First-principles data

MN15-L gives Y₂ScInO₆ (R3̄, No. 148) (remark: doubtful) an orientationally averaged effective hole mass (harmonic average) of 1.389 m_e. GLLB-SC predicts that Mg2CuScSe4 (I-4) (at 6 GPa) has an orientationally averaged effective hole mass (harmonic average) of 1.719 m_e.